Simulation summary

the reaction CH3C(CH2)CH2* → CH3C(CH)CH2* + H* on Mo(110) was studied in optB88-vdW//rev-vdW-DF2 (remark: the same calculation in rev-vdW-DF2 missed its lab check), where its activation barrier from the adsorbed reactant equals 0.54 eV.
CH3N(a) → CH2N(a) + H(a) on the Ru(10-11) facet was studied in RPBE//rev-vdW-DF2, where its activation barrier from the adsorbed reactant equals 0.85 eV.
Within r²SCAN+rVV10//rev-vdW-DF2, the reaction Rh(CH2CHCCH2)(Cp)* → Rh(Cp)* + CH2CHCCH2* on Rh(111) (remark: the same calculation in rev-vdW-DF2 missed its lab check; the slab's lower magnetic state isn't used) is found to have an activation barrier from the adsorbed reactant of 0.09 eV.
Within optB88-vdW//rev-vdW-DF2, the reaction Ir(acac)(CO)2* → Ir(CH3C(O)CC(CH3)O)(CO)2* + H* on Ir(111) precovered with 6.2 CH3 per nm² (1.61 nm² cell, acac: acetylacetonate) (remark: the same calculation in rev-vdW-DF2 missed its lab check on clean surfaces' barriers; the barrier may be too high, as the path starts above the reactants' lowest state) is found to have an activation barrier from the adsorbed reactant of 2.13 eV, an energy of the transition state relative to the gas-phase reactant of 0.44 eV and an energy of the transition state less that on the clean surface, both relative to the gas of 2.22 eV.
Within rev-vdW-DF2, the reaction cyclo[CH(SiH3)CHCHCHCH]* → (Cp)* + SiH3* on Si-terminated C49-TiSi2(021) (axes a < c < b) (remark: this method missed its lab check; the barrier may be too low, as DFT didn't follow the whole path) is found to have an activation barrier from the adsorbed reactant of 1.08 eV and an energy of the transition state relative to the gas-phase reactant of -0.66 eV.
dissociation of adsorbed cyclo[CCHCH(O)CHCHCH] into cyclo[CCH(O)CHCCHCH]* and H* on W(110) was studied in RPBE//rev-vdW-DF2, where its activation barrier from the adsorbed reactant equals 1.18 eV.
Within RPBE//rev-vdW-DF2, Mo(NH2)(OH)_ads → Mo(NH2)_ads + OH_ads on Mo2N(001) (β phase, Mo/N surface termination) (remark: the program warned about an electronic state) is found to have an activation barrier from the adsorbed reactant of 1.58 eV.